| crystal | symmetry | system | functional | Fermi velocity averaged over the Fermi surface [×10⁵ m/s] |
|---|---|---|---|---|
| LiMg2Ga | Fm-3m | r2SCAN structure | DFT-r2SCAN | 7.07 |